| Compound | Space group | System | Functional | Remark | Result |
|---|---|---|---|---|---|
| LiPbTiH6 | P4_2/mmc | - | PBE | - | E_form 0.15 eV/atom |
| ScNbMo2Fe2 | Imm2 | +0.5% [010] uniaxial strain | SevenNet-l3i5 (machine-learned potential) | - | strain energy per atom 0.125 meV/atom; uniaxial stress (tension positive) 0.543 GPa |
| In5SbSe2Te7 | P3m1 | - | rVV10 | - | average volume per atom 31.2 A^3/atom |
| Na4Ag2Co3O6 | C2/c | - | PBE+U | - | maximum spin magnetic moment on a single atom 2.630 μ_B |
| ZnSnN2 (zinc tin nitride) | R-3m | at the lattice parameters of ZnGeN2 | HSE06@PBE | - | calculated VBM–CBM gap 2.78 eV |
| AgNiCu2 | Cm | - | PBEsol | - | mean distance between the silver site and the 12 closest atoms 2.619 Å |
| In2GeSnO7 | Cm | - | MACE-MPA-0 (machine-learned potential) | - | E_form -1.73 eV/atom |
| PrMnCo | Ima2 | under biaxial strain of +2.4% in the (001) plane | PBE | doubtful | electronic density of states near the Fermi level (within about 0.2 eV) 2.508 states/eV per atom |
| ordered Hg0.5Zn0.5S0.5Se0.5 | R3m | - | optB88-vdW | without LO-TO splitting | top zone-centre optical mode 285 1/cm |
| LiBiTeO6 | Imma | - | r2SCAN+rVV10 | - | effective mass of electrons 0.37 m_0 |
| MnGeO3 (manganese metagermanate) | R3c | under biaxial strain of -1.2% in the (0001) plane | RPBE | - | net spin moment 0.00 Bohr magnetons per atom |
| HfSi3C2Ge2 | Amm2 | P = 10 GPa | PBEsol | - | electronic density of states near the Fermi level (within about 0.2 eV) 0.189 states/eV per atom |
| CdRuP2 | R3m | - | rSCAN | - | average band velocity magnitude at EF 3.740 10⁵ m/s |
| TiSi2O6 | C222 | - | HSEsol | - | calculated VBM–CBM gap 6.00 eV |
| Mg3PAs | Cmme | under biaxial strain of -1% in the (100) plane | PBEsol | - | average volume per atom 22.5 A^3/atom |
| stage-1 rubidium graphite | - | +2.4% [010] uniaxial strain | SCAN | doubtful | electronic density of states near the Fermi level (within about 0.4 eV) 0.179 states/eV per atom |